diamond cubic Si (Fd-3m), Au on Si's site next to Sb on Si's site, net spin 1 μB at charge +1 and 2 μB at charge 0 / r2SCAN meta-GGA (remark: the spin is unsure; this method missed its lab check) / transition level above valence band (+1/0): 0.15 eV / transition level below conduction band (+1/0): 0.63 eV
baddeleyite-type hafnium oxide, Si-for-Hf substitution, lowest-energy structure taken separately for each charge / HSE06 hybrid DFT (remark: not checked against measurements) / transition level above valence band (0/-1): 4.72 eV / pressure coefficient of the transition level's height above the valence band (0/-1): 26 meV/GPa / pressure coefficient of the transition level's depth below the conduction band (0/-1): -25 meV/GPa
ZnTe (F-43m), Si on Zn's site / HSE06 hybrid DFT (remark: a charge may not be stable; spin-orbit coupling matters here, and is left out) / transition level above valence band (0/-2): 2.29 eV / transition level below conduction band (0/-2): 0.03 eV
4H-silicon carbide (P6<sub>3</sub>mc), Si vacancy, lowest-energy structure taken separately for each charge / r2SCAN meta-GGA (remark: the spin is unsure; not checked against measurements) / transition level above valence band (0/-1): 0.90 eV / pressure coefficient of the transition level's height above the valence band (0/-1): -6 meV/GPa / pressure coefficient of the transition level's depth below the conduction band (0/-1): 8 meV/GPa
α-alumina (R-3c), H interstitial defect adjacent to a H interstitial defect, lowest-energy structure taken separately for each charge / HSE06 hybrid DFT (remark: not checked against measurements) / transition level above valence band (+2/0): 4.11 eV / pressure coefficient of the transition level's height above the valence band (+2/0): -11 meV/GPa / pressure coefficient of the transition level's depth below the conduction band (+2/0): 62 meV/GPa
monoclinic ordered Sc<sub>0.125</sub>Al<sub>0.875</sub>N (Cm), Be-for-Sc substitution, alloy with an ordered atomic arrangement / HSE06 hybrid DFT (remark: the host's gap may be too narrow; not checked against measurements) / transition level above valence band (0/-1): 1.26 eV / transition level below conduction band (0/-1): 4.12 eV
2H-tungsten diselenide, Sb-for-W substitution / HSE06 hybrid DFT (remark: this method missed its lab check) / transition level above valence band (0/-1): 0.54 eV / transition level below conduction band (0/-1): 0.98 eV
cristobalite-like germanium diselenide (I-42d), W-for-Ge substitution / G0W0 from r2SCAN + r2SCAN+rVV10 relaxation energies (remark: spin-orbit coupling matters here, and is left out; less sure for a partly filled d or f shell; a charge may not be stable; not converged with the cell's size; not checked against measurements) / transition level above valence band (+2/+1): 0.31 eV